Computed values

Ca3SiO4(O2) in C2/c by r2SCAN+rVV10 → V/N 12.9 Å³ per atom